Computed values

Sc2NiAu3 (space group P4mm); r2SCAN meta-GGA; distance between the nearest scandium and gold atoms: 2.70 Å; distance between the nearest nickel and gold atoms: 2.73 Å; distance between the nearest scandium and nickel atoms: 2.78 Å
Sr2Pt3AgBi4 (space group P-4m2); r2SCAN+rVV10; distance between the nearest platinum and bismuth atoms: 2.69 Å; distance between the nearest silver and bismuth atoms: 2.83 Å; distance between the nearest strontium and platinum atoms: 3.59 Å
YAg2F6 (space group Immm); r2SCAN meta-GGA; distance between the nearest yttrium and fluorine atoms: 2.25 Å; distance between the nearest silver and fluorine atoms: 2.32 Å
La2Rh4AgSn3 (space group P-4m2); r2SCAN meta-GGA; distance between the nearest rhodium and tin atoms: 2.60 Å; distance between the nearest rhodium and silver atoms: 2.71 Å; distance between the nearest lanthanum and rhodium atoms: 3.29 Å
CuAsSe2 (space group Pna21); r2SCAN meta-GGA; distance between the nearest arsenic and selenium atoms: 2.36 Å; distance between the nearest copper and selenium atoms: 2.37 Å
CuMg14ZnO16 (space group P4/mmm); r2SCAN meta-GGA; distance between the nearest magnesium and oxygen atoms: 2.08 Å; distance between the nearest copper and oxygen atoms: 2.10 Å; distance between the nearest zinc and oxygen atoms: 2.10 Å
YbCo5P3 (space group Pnma); r2SCAN meta-GGA; distance between the nearest cobalt and phosphorus atoms: 2.14 Å; distance between the nearest ytterbium and phosphorus atoms: 2.73 Å
Ti4Mn3Co (space group P4/mmm); r2SCAN meta-GGA; distance between the nearest titanium and manganese atoms: 2.56 Å; distance between the nearest titanium and cobalt atoms: 2.59 Å
Y3Cu2Ga7 (space group R-3m); r2SCAN meta-GGA; distance between the nearest copper and gallium atoms: 2.49 Å; shortest Ga–Ga distance: 2.63 Å; distance between the nearest yttrium and copper atoms: 3.13 Å; distance between the nearest yttrium and gallium atoms: 3.13 Å
Sc4Cu2AgGa (space group R-3m); r2SCAN meta-GGA; distance between the nearest scandium and copper atoms: 2.84 Å; distance between the nearest scandium and gallium atoms: 2.85 Å; distance between the nearest scandium and silver atoms: 2.88 Å
La2Y3 (space group Pnma); r2SCAN meta-GGA; distance between the nearest lanthanum and yttrium atoms: 3.39 Å; shortest Y–Y distance: 3.53 Å; shortest La–La distance: 3.64 Å
KAuBrCl2 (space group C2/m); r2SCAN+rVV10; distance between the nearest gold and chlorine atoms: 2.32 Å; distance between the nearest gold and bromine atoms: 2.42 Å; distance between the nearest potassium and bromine atoms: 3.28 Å
NiTe2Br (space group R-3m); r2SCAN meta-GGA; distance between the nearest nickel and tellurium atoms: 2.56 Å; distance between the nearest tellurium and bromine atoms: 3.34 Å
MgFeAl6Si2O12(BO3)2 (space group Pmc2_1); r2SCAN+U; distance between the nearest boron and oxygen atoms: 1.34 Å; distance between the nearest silicon and oxygen atoms: 1.61 Å; distance between the nearest aluminum and oxygen atoms: 1.80 Å; distance between the nearest magnesium and oxygen atoms: 1.94 Å; distance between the nearest iron and oxygen atoms: 2.01 Å
AgVI4 (space group C2/m); r2SCAN+U+rVV10; distance between the nearest vanadium and iodine atoms: 2.81 Å; distance between the nearest silver and iodine atoms: 2.89 Å
langasite-type Pb3Mn3(TeO6)(PO4)2; r2SCAN+U; distance between the nearest phosphorus and oxygen atoms: 1.52 Å; distance between the nearest tellurium and oxygen atoms: 1.93 Å; distance between the nearest manganese and oxygen atoms: 2.02 Å; distance between the nearest lead and oxygen atoms: 2.34 Å
Y2Al (space group Pnma); r2SCAN meta-GGA; distance between the nearest yttrium and aluminum atoms: 3.07 Å
CaMgAl (space group Pmmn); r2SCAN meta-GGA; distance between the nearest magnesium and aluminum atoms: 2.91 Å; distance between the nearest calcium and aluminum atoms: 3.23 Å
Ra4YIr3O12 (space group R-3m); r2SCAN meta-GGA; distance between the nearest iridium and oxygen atoms: 1.96 Å; distance between the nearest yttrium and oxygen atoms: 2.22 Å; distance between the nearest radium and oxygen atoms: 2.95 Å
SrIrCuAl5 (space group Imm2); r2SCAN meta-GGA; distance between the nearest copper and aluminum atoms: 2.34 Å; distance between the nearest iridium and aluminum atoms: 2.39 Å; distance between the nearest strontium and copper atoms: 3.26 Å
Na4UO2(CO3)3 (space group P-3c1); r2SCAN meta-GGA; distance between the nearest carbon and oxygen atoms: 1.25 Å; distance between the nearest uranium and oxygen atoms: 1.83 Å; distance between the nearest sodium and oxygen atoms: 2.30 Å
K7CaLu2B15O30 (space group R32); r2SCAN meta-GGA; distance between the nearest boron and oxygen atoms: 1.33 Å; distance between the nearest lutetium and oxygen atoms: 2.16 Å; distance between the nearest calcium and oxygen atoms: 2.36 Å; distance between the nearest potassium and oxygen atoms: 2.71 Å
Rh2PtCu (space group R3m); r2SCAN meta-GGA; distance between the nearest rhodium and copper atoms: 2.61 Å; distance between the nearest platinum and copper atoms: 2.65 Å; shortest Rh–Rh distance: 2.65 Å
CaTe2 (space group I4/mcm); r2SCAN+rVV10; shortest Te–Te distance: 2.79 Å; distance between the nearest calcium and tellurium atoms: 3.29 Å
ErYCl3 (space group C2/m); r2SCAN+rVV10; distance between the nearest erbium and chlorine atoms: 2.66 Å; distance between the nearest yttrium and chlorine atoms: 2.74 Å
Rb3GdI4Br2 (space group C2); r2SCAN+rVV10; distance between the nearest gadolinium and bromine atoms: 2.83 Å; distance between the nearest gadolinium and iodine atoms: 3.07 Å; distance between the nearest rubidium and bromine atoms: 3.37 Å
C12H21NO3S (space group P2_1); r2SCAN+rVV10; distance between the nearest hydrogen and oxygen atoms: 1.01 Å; distance between the nearest hydrogen and nitrogen atoms: 1.02 Å; distance between the nearest carbon and hydrogen atoms: 1.09 Å; distance between the nearest carbon and oxygen atoms: 1.22 Å; shortest C–C distance: 1.50 Å; distance between the nearest oxygen and sulfur atoms: 1.51 Å
KIn5Br6 (space group C2/m); r2SCAN+rVV10; distance between the nearest potassium and bromine atoms: 3.22 Å; distance between the nearest indium and bromine atoms: 3.24 Å
TiMo (space group Pmmn); r2SCAN meta-GGA; distance between the nearest titanium and molybdenum atoms: 2.65 Å; shortest Mo–Mo distance: 2.66 Å
Co25Ni4 (space group I-43m); r2SCAN meta-GGA; shortest Co–Co distance: 2.22 Å; distance between the nearest cobalt and nickel atoms: 2.46 Å
Ca2Au2Al (space group C2/c); r2SCAN meta-GGA; distance between the nearest gold and aluminum atoms: 2.62 Å; distance between the nearest calcium and gold atoms: 3.11 Å
Ca2FePdO6 (space group C2/m); r2SCAN+U; distance between the nearest iron and oxygen atoms: 1.93 Å; distance between the nearest palladium and oxygen atoms: 1.99 Å; distance between the nearest calcium and oxygen atoms: 2.29 Å